crystal & space group & case & theory & remark & result \\
\hline
tetragonal AgZn$_{2}$InPo$_{4}$ & I$\bar{4}$2m & (101) slab & r2SCAN & - & surface energy per unit area 0.29 J/m² \\
monoclinic Li$_{4}$Sr$_{3}$Si$_{2}$N$_{6}$ & C2/m & - & MPB, on r2SCAN with the gap of HSE06 & - & smallest centre-to-centre separation of a waveguide pair at λ = 532 nm 764 nm \\
ScSb3S6 & R-3 & - & r2SCAN & - & optical dielectric constant calculated with r2SCAN 9.00 \\
orthorhombic Hf$_{2}$AlGe$_{3}$ & Amm2 & spin-orbit: if heavy & Eliashberg theory (on r2SCAN's linear response, with PBEsol's spin-orbit correction) & - & superconducting T$_{c}$ within the isotropic approximation to Eliashberg theory 0.0 K; T$_{c}$ (anisotropic Eliashberg, r2SCAN, any SOC correction included) 0.0 K; electron-phonon coupling strength 0.29; ω$_{log}$ (r2SCAN, with any SOC correction) 16.8 meV; Sommerfeld constant from r2SCAN with any spin-orbit coupling correction included 4.78 mJ/(mol K²); λ⟨ω²⟩ (r2SCAN, with any SOC correction) 119 meV² \\
Nd2RuC4 & Ibam & (010) surface & r2SCAN & - & surface energy per unit area 0.94 J/m² \\
cubic antiperovskite Ca$_{3}$PN & - & - & r2SCAN & - & density ρ 2.64 g/cm3; energy relative to the most stable decomposition products 28 meV/atom; cohesive energy per atom 4.10 eV atom⁻¹ \\
CeMo2Si2C & P4/mmm & - & r2SCAN & - & magnetization M 0.00 Bohr magnetons per atom \\
hexagonal Zr$_{5}$InBi$_{3}$ & P6$_{3}$/mcm & - & r2SCAN+rVV10 & - & second-largest principal plasma energy ħω_p as a fraction of the largest 0.91; total solar absorptance of a smooth, flat surface 44 %; daylight transmittance at a film thickness of 10 nm 27 %; −ε$_{1}$/ε$_{2}$ at 1550 nm 0.00; reflectance at 1550 nm 66 %; absolute reflectance anisotropy between polarizations at 1550 nm 4 points \\
tetragonal SiSe$_{2}$ & I$\bar{4}$2d & - & r2SCAN & - & G 17 GPa; Young's modulus (Y) 42 GPa \\
orthorhombic V$_{12}$CrSi$_{3}$ & Pmmm & (212) slab & r2SCAN & - & surface energy per unit area 2.60 J/m² \\
Na3HgBi & R3m & - & r2SCAN+rVV10 & - & calculated min. direct gap 0.51 eV; calculated fundamental gap including spin–orbit effects 0.00 eV \\
rhombohedral Na$_{2}$Nb$_{4}$O$_{11}$ & R$\bar{3}$c & - & r2SCANh, of the electrons alone, at long wavelengths & - & birefringence magnitude 0.083; optical index n 2.280 \\
monoclinic GaAl$_{2}$Te$_{3}$ & C2/m & - & G0W0 from HSE06 with spin-orbit coupling & - & E$_{inv}$ (G0W0, negative for inverted bands) 2.55 eV; classification margin from one-shot GW 2.55 eV \\
ErFe6Al6 & Immm & - & r2SCAN & 4f levels left out & calculated energy gap 0.00 eV \\
tetragonal La$_{2}$Ni$_{4}$ZnGe$_{3}$ & P4mm & - & PBEsol & - & atomic volume 16.9 A^3/atom \\
tetragonal Sr$_{2}$AlO$_{3}$F & P4/nmm & - & Boltzmann equation in r2SCAN & - & relative coherence contribution to the lattice thermal conductivity at 300 K (BTE, r2SCAN) 5.64 %; max-to-min anisotropy ratio of the phonon thermal conductivity at 300 K from r²SCAN BTE calculations 2.96; minimum over directions of the lattice thermal conductivity κ$_{l}$ at 300 K from r2SCAN Boltzmann transport 2.89 W m⁻¹ K⁻¹; mode-averaged phonon linewidth normalized by frequency at 300 K with the r2SCAN meta-GGA 2.2 %; BTE-calculated mean phonon thermal conductivity κ$_{ph}$ at 300 K using the r²SCAN functional 6.66 W m⁻¹ K⁻¹ \\
Al4C2SeS & P3m1 & - & G0W0 with the Bethe-Salpeter equation (from r2SCAN) & estimated for the indirect exciton, with the direct one at 4.20 eV & calculated optical energy gap from BSE on top of G0W0 3.56 eV \\
tetragonal AgHgCdAlS$_{4}$ & I$\bar{4}$ & carriers: electrons & PBEsol, with the gap widened to HSE06's & - & optical dielectric constant ε$_{∞}$ with the gap opened to match HSE06 5.8; static dielectric constant with the band gap corrected to the HSE06 value 10.8 \\
stannite Cu$_{2}$MgSnS$_{4}$ & - & - & r2SCAN & - & ε$_{inf}$ 7.68 \\
triclinic NaGeTe$_{2}$ & P$\bar{1}$ & temperature: 300 & Boltzmann equation in PET-MAD, on a structure that the potential relaxed and DFT didn't & - & MLIP-BTE fraction of phonon thermal conductivity arising from intermode tunneling at 300 K 13.35 %; Γ$_{4ph}$/Γ$_{total}$ of heat-carrying modes (300 K, BTE, ML potential) 13.9 %; phonon MFP at 50% of cumulative κ$_{L}$ at 300 K from the Boltzmann transport equation with an MLIP 17.1 nm; 300 K lattice thermal conductivity (LTC) along a from the Peierls–Boltzmann equation using a machine-learned potential 0.51 W m⁻¹ K⁻¹; κ$_{lat}$ along the b axis at 300 K from the phonon Boltzmann equation with a machine-learned potential 0.65 W m⁻¹ K⁻¹; c-axis phonon thermal conductivity κ$_{ph}$ at T = 300 K (Boltzmann transport equation, MLFF) 0.90 W m⁻¹ K⁻¹ \\
NaGdGeO4 & Pnma & - & HSE06 & - & calculated energy gap 5.42 eV \\
orthorhombic Sr$_{2}$CdSbP & Cmc2$_{1}$ & - & r2SCAN+rVV10 & - & G 26 GPa; Young's modulus (Y) 66 GPa \\
tetragonal AgZn$_{2}$InS$_{4}$ & I$\bar{4}$ & - & HSE06 & - & calculated min. direct gap 2.11 eV \\
epsilon-Co$_{3}$N & - & - & r2SCAN & - & G 96 GPa; Young's modulus (Y) 248 GPa \\